Compound & System & Functional & Remark & ΔBE(Zn 2p) relative to the Zn mean in the defect-free film [eV] \\
\hline
low-density a-InGaZnO$_{4}$ (ρ = 4.75 g/cm³) & Zn atom (with a share of the trapped electrons; neighbours O at 1.96, 1.98 and 2.12 Å; nearest metal In at 2.58 Å; 1.74 Å from the defect) at an O vacancy (charge 0; the missing O was bonded to 1 In, 1 Ga and 1 Zn; nearest metals In at 1.5 Å, Zn at 1.7 Å, Ga at 2.7 Å, Zn at 2.9 Å and Zn at 3.5 Å) & r2SCAN ΔSCF & not checked against measurements; a learned potential made the glass; includes a lasting rearrangement of the glass & -0.74 \\